With r2SCAN, we obtain for Ga on Ti's site at the top of the slip by 1/3[-12-10] on (10-10) in titanium (P6$_3$/mmc, no. 194) (remark: this method probably overstates the magnetism) a magnetic moment of Ga at the site nearest the fault plane of 0.01 μ_B and a local magnetic moment on Ga in the bulk-like region away from the fault of 0.00 μ_B.